Simulation summary

Compound & Case & Functional & Mean Bader charge (added Br bonded to 1 C) [e] & Mean Br-C bond length (added Br bonded to 1 C) [Å] \\
\hline
initially bare 4H-SiC(11-20), after adsorbing 1.9 Br per nm² & 1.07 nm² cell & r2SCAN+rVV10 & -0.11 & 1.978 \\